{"compound": "amorphous InGaZnO4 of low density (5.24 g/cm³)", "system": "O atom (bonded to 2 In and 1 Zn; 3.17 Å from the defect) at an O vacancy (charge 0; the missing O was bonded to 1 In, 1 Ga and 1 Zn; nearest metals In at 1.4 Å, Ga at 1.4 Å, Zn at 2.6 Å, Zn at 3.4 Å and Zn at 3.5 Å)", "method": "r²SCAN", "remark": "such values missed their lab check; a learned potential made the glass; the sign means little, as η is near 1", "electric quadrupole coupling constant C_Q of the O-17 nucleus [MHz]": 5.44, "asymmetry parameter of the nuclear quadrupole interaction": 0.90}